Simulation summary

ordered Hf0.25Zr0.75O2 [#121], at 3 GPa by DFT-PBEsol (remark: doubtful) → hole mass (harmonic mean over directions) 1.189 m_e
YSc3InN5 (yttrium scandium indium nitride) [#8], +1.2% uniaxial strain along [010] by DFT-r2SCAN → hole mass (harmonic mean over directions) 0.638 m_e
TiO2-II [#60], +2% biaxial strain in the (100) plane, other dimensions held by GFN1-xTB (tight binding) → hole mass (harmonic mean over directions) 1.321 m_e, energy relative to the unstrained cell 7.896 meV/atom, mean in-plane stress, positive in tension 6.639 GPa [measured: unstrained TiO2 (anatase, I41/amd): hole mass = 0.8 m_e]
AlHf2TaO8 [I-4] by DFT-PBEsol (remark: doubtful) → hole mass (harmonic mean over directions) 1.799 m_e
Li2TaNbO6 (lithium tantalum niobium oxide) [#148], +1.5% uniaxial strain along [1-100] by DFT-PBE (remark: doubtful) → hole mass (harmonic mean over directions) 1.884 m_e
Cu4AlGa3O8 (copper aluminum gallium oxide) [#164] by PBEsol+U (remark: doubtful) → hole mass (harmonic mean over directions) 2.829 m_e
MgGeN2 [#14] by DFT-PBEsol (remark: doubtful) → hole mass (harmonic mean over directions) 0.871 m_e
Lu2TaNbO8 (lutetium tantalum niobium oxide) [#71], +2.4% uniaxial strain along [001] by DFT-r2SCAN → hole mass (harmonic mean over directions) 2.677 m_e, energy relative to the unstrained cell 6.149 meV/atom, uniaxial stress, positive in tension 6.764 GPa
In2AlAs3 (indium aluminum arsenide) [#9], -1% biaxial strain in the (010) plane by DFT-PBEsol → hole mass (harmonic mean over directions) 0.085 m_e, energy relative to the unstrained cell 1.992 meV/atom, mean in-plane stress, positive in tension -1.209 GPa
GeSi3O8 [Immm], +3% biaxial strain in the (010) plane by DFT-r2SCAN → hole mass (harmonic mean over directions) 1.301 m_e, energy relative to the unstrained cell 33.83 meV/atom, mean in-plane stress, positive in tension 20.82 GPa
InGaAl2O6 (indium gallium aluminum oxide) [#146] by DFT-PBE (remark: doubtful) → hole mass (harmonic mean over directions) 2.071 m_e
CsRbGe2I6 [#6] by DFT-PBEsol → hole mass (harmonic mean over directions) 0.721 m_e, shear modulus (Hill average) 3.30 GPa, Young's modulus (Hill average) 8.76 GPa, Poisson's ratio (Hill average) 0.328, longitudinal speed of sound in a polycrystal 1.698 km/s
YNbO4 (yttrium niobium oxide) [#14] by vdW-DF → hole mass (harmonic mean over directions) 4.591 m_e
rock-salt BaSe [#225], +3.6% uniaxial strain along [111] by DFT-PBEsol → hole mass (harmonic mean over directions) 0.465 m_e, energy relative to the unstrained cell 6.053 meV/atom, uniaxial stress, positive in tension 1.597 GPa
Li6S2ClI [#123] by DFT-r2SCAN → hole mass (harmonic mean over directions) 0.953 m_e
ordered Ge0.5Si2.5N4 [#6], -1.5% biaxial strain in the (001) plane by DFT-PBE → hole mass (harmonic mean over directions) 1.191 m_e, mean in-plane stress, positive in tension -6.738 GPa
ZrSn3Se8 (zirconium tin selenide) [#164] by rVV10 (remark: doubtful: the gap is so narrow that the bands may be inverted) → hole mass (harmonic mean over directions) 0.544 m_e
Ag3PS4 [#31] by DFT-PBEsol → hole mass (harmonic mean over directions) 0.760 m_e
SnGeSb4Te8, sheet by DFT-PBEsol → hole mass (harmonic mean over directions) 0.354 m_e
PbCdI4 [P3m1] by DFT (LDA) → hole mass (harmonic mean over directions) 0.943 m_e, shear modulus (Hill average) 8.62 GPa, Young's modulus (Hill average) 22.34 GPa, elastic constant C11 38.07 GPa, elastic constant C12 15.38 GPa
Pb2SbBr [#156] by DFT-PBEsol (remark: doubtful: the gap is so narrow that the bands may be inverted) → hole mass (harmonic mean over directions) 0.713 m_e
Bi2As4SeTe8 [#8], on the lattice of Bi2Sb4SeTe8 by r²SCAN+rVV10 → hole mass (harmonic mean over directions) 0.491 m_e
BaFe2TiO6 (barium iron titanium oxide) [#146] by DFT-PBEsol → hole mass (harmonic mean over directions) 1.647 m_e, largest spin moment on one atom 3.614 μB
BaB2S4 [Cc], -1.2% biaxial strain in the (100) plane by DFT-PBEsol → hole mass (harmonic mean over directions) 1.327 m_e, energy relative to the unstrained cell 1.739 meV/atom, mean in-plane stress, positive in tension -1.029 GPa
wurtzite SnC by DFT-PBEsol → hole mass (harmonic mean over directions) 0.242 m_e
CuGaW2O8 (copper gallium tungsten oxide) [#15], -2% biaxial strain in the (100) plane by DFT-PBEsol → hole mass (harmonic mean over directions) 1.881 m_e, energy relative to the unstrained cell 7.611 meV/atom, mean in-plane stress, positive in tension -5.428 GPa
Sr2ScS3F [#107], at 1.5 GPa by DFT-PBE (remark: doubtful) → hole mass (harmonic mean over directions) 0.558 m_e
KLuZr2O6 (potassium lutetium zirconium oxide) [#25] by DFT-r2SCAN (remark: doubtful) → hole mass (harmonic mean over directions) 2.693 m_e
Sr2TiSnO6 (strontium titanium tin oxide) [#225], -1% biaxial strain in the (001) plane by DFT-PBEsol (remark: doubtful) → hole mass (harmonic mean over directions) 1.081 m_e
ordered Cd0.5Zn0.5S [#186], +2% biaxial strain in the (10-10) plane by GLLB-SC → hole mass (harmonic mean over directions) 0.516 m_e
PbSrHfSnO6 [#47], at 12 GPa by SCAN → hole mass (harmonic mean over directions) 0.594 m_e
AlBNAs [#160] by r²SCAN+D3(BJ) → hole mass (harmonic mean over directions) 0.295 m_e